Calculated properties

AlN, complex formed by a Ca-for-Al substitution and a Ca-for-Al substitution (CaAl–CaAl), charge +1, spin 3/2, about C1 symmetry, nucleus: Al with 4 N at 1.85 to 1.90 Å, 3.54 Å from the atom with the most spin by PBEsol on HSE06 geometries (remark: the ground state is unsure; the isotropic part lacks core polarization) => isotropic ²⁷Al hyperfine coupling a -7.23 MHz, axial ²⁷Al hyperfine coupling b (A∥ = a + 2b) 0.20 MHz